DFT results

Formula; Symmetry; Functional; Result
dimagnesium diborate (Mg₂B₂O₅); P1; DFT-r2SCAN; "electron density-of-states effective mass 0.49 m0; N_C (300 K) 8.6e+18 cm⁻³; energy separation between the two lowest conduction bands 1.83 eV; valence-band hole effective mass 3.2 m0; density of states effective mass of holes 4.7 m0; N_V (300 K) 2.5e+20 cm⁻³"
Li₃Ce₂PuS₆; C2/m; DFT-r2SCAN; "electron density-of-states effective mass 11 m0; N_C (300 K) 8.7e+20 cm⁻³; energy difference from the first conduction band to the next with the same spin 0.03 eV; energy of the opposite-spin conduction band minimum above the CBM 0.59 eV; valence-band hole effective mass 38 m0; density of states effective mass of holes 14 m0"
SrSb₂S₄; P2₁/c; r2SCAN+rVV10; "electron density-of-states effective mass 2.9 m0; N_C (300 K) 1.2e+20 cm⁻³; energy separation between the two lowest conduction bands 0.00 eV; valence-band hole effective mass 2.0 m0; density of states effective mass of holes 3.2 m0; N_V (300 K) 1.4e+20 cm⁻³"
C₉H₈N₂O₂S; P2₁; r2SCAN+rVV10; "electron density-of-states effective mass 5.0 m0; N_C (300 K) 2.8e+20 cm⁻³; energy separation between the two lowest conduction bands 0.00 eV; valence-band hole effective mass 5.1 m0; density of states effective mass of holes 9.8 m0; N_V (300 K) 7.7e+20 cm⁻³"